Simulation summary

| Crystal | Symmetry | Functional | Remark | Result |
|---|---|---|---|---|
| monoclinic K3RbNa2Ir2Br12 | Cm | PET-MAD-S 1.6 (machine-learned potential) | - | highest zone-centre vibration of the computed cell 226.3 cm⁻¹; energy of mixing from Rb2NaIrBr6 and K2NaIrBr6 in the P-3m1 structure 0.031 meV/atom |
| orthorhombic Mn2VCo4Ga | Amm2 | SevenNet-l3i5 (machine-learned potential) | doubtful: it relaxed to a cell whose proportions differ from the given one's by over 8% | highest zone-centre vibration of the computed cell 282.7 cm⁻¹ |
| monoclinic Mg2Sn3GeO6 | Cm | SevenNet-l3i5 (machine-learned potential) | - | highest zone-centre vibration of the computed cell 540.5 cm⁻¹ |
| ScGaO3 | R-3 | GGA-PBEsol | - | highest zone-centre vibration of the computed cell 652.7 cm⁻¹ |